First-principles data

MoN [P63/mmc, hexagonal] | rSCAN | D(EF): 0.341 states/eV per atom